Crystal & Symmetry & System & Functional & Remark & Result \\
\hline
hexagonal titanium diselenide (TiSe$_2$) & No. 186 & +0.8% biaxial strain parallel to (0001) & r²SCAN & - & DOS within ~0.2 eV of E$_F$ 0.254 states/eV per atom \\
double perovskite Sr2AlTaO6 & Fm-3m & -1.2% uniaxial strain along [001] & HSE06 & - & calculated direct gap E$_g$,dir 5.222 eV; energy relative to the unstrained structure 1.406 meV/atom; uniaxial stress (tension positive) -3.254 GPa \\
ZnGa2SiP4 & I-42m & - & B3LYP+SOC & without LO-TO splitting & ω$_{max}$(Γ) 459 cm⁻¹ \\
rhombohedral Ni3 Y2 Zn1 & No. 166 & - & r²SCAN & - & DOS within ~0.2 eV of E$_F$ 0.668 states/eV per atom \\
orthorhombic Pd1 V4 & No. 69 & - & r2SCAN+rVV10 & - & calculated electronic band gap 0.0 eV \\
NaCuC2 & P4/mmm & -0.5% uniaxial strain along [100] & r2SCAN+D4 & without LO-TO splitting & ω$_{max}$(Γ) 2004 cm⁻¹ \\
tetragonal Cs1 F5 Sn2 & No. 139 & - & PBEsol & without LO-TO splitting & ω$_{max}$(Γ) 243 cm⁻¹ \\
orthorhombic Al1 As3 Ga3 P1 & No. 38 & -0.75% biaxial strain parallel to (001) & HSE06 & without LO-TO splitting & ω$_{max}$(Γ) 387 cm⁻¹ \\